With PET-MAD-S 1.6 (machine-learned potential), we obtain for CdZn₂SeTe₂ [#156] (remark: without LO-TO splitting) a highest-frequency Γ mode without LO–TO splitting of 213 cm-1.

With PBEsol, we obtain for Mg₂Zn₃S₃Se₂ [#160] (remark: without LO-TO splitting) a highest-frequency Γ mode without LO–TO splitting of 361 cm-1.

Calculations on Ga₄SeS₃ [#8] with SevenNet-0+D3(BJ) (machine-learned potential) (remark: without LO-TO splitting) yield a highest-frequency Γ mode without LO–TO splitting of 324 cm-1.

With PET-OMat-S+D3(BJ) (machine-learned potential), we obtain for Bi₂Sb₄Te₉ [#12] (remark: without LO-TO splitting) a highest-frequency Γ mode without LO–TO splitting of 159 cm-1.

Calculations on MoRuAl₄ [#65] with PET-OMAD-S (machine-learned potential) (remark: without LO-TO splitting) yield a highest-frequency Γ mode without LO–TO splitting of 369 cm-1.

Calculations on Ag₂NiSn [#31] with PET-OMat-S (machine-learned potential) (remark: without LO-TO splitting) yield a highest-frequency Γ mode without LO–TO splitting of 174 cm-1.

Calculations on Cu₃In₂AlO₆ [#12] with MACE-MPA-0+D3(BJ) (machine-learned potential) (remark: without LO-TO splitting) yield a highest-frequency Γ mode without LO–TO splitting of 657 cm-1.

Calculations on Nb₂WMo [#65] with PET-MAD-S 1.6 (machine-learned potential) (remark: without LO-TO splitting) yield a highest-frequency Γ mode without LO–TO splitting of 203 cm-1.